| formula | system | theory | remark | decrease in the lattice contribution to the thermal conductivity at 300 K [%] | thermal resistivity increment ΔW (300 K) [m K/kW] |
|---|---|---|---|---|---|
| β-silicon carbide | Er replacing C, charge +3, Er relaxed off the site, like an interstitial beside a vacancy, no free-carrier scattering, 1e20 defects/cm³ | PBEsol (partly with r2SCAN force constants) + T-matrix and Boltzmann transport | the same calculation in r2SCAN missed its lab check on dopants that give free carriers; the defect's scattering is probably a little low; may not be converged in the phonon mesh; from a small supercell, whose images affect the defect strongly | 78 | 7.2 |